First-principles data

- Al$_{8}$Ta$_{2}$W (C2/m), uniaxial strain ε = -2% along [001]: PET-MAD-S 1.6 (machine-learned potential) strain energy 3.575 meV/atom, axial stress under uniaxial loading (tensile positive) -3.868 GPa
- BaMnNiP$_{2}$ (I-4m2), +4.5% [001]/[100] shear strain: PET-OMAD-S (machine-learned potential) strain energy 4.627 meV/atom, shear stress 1.876 GPa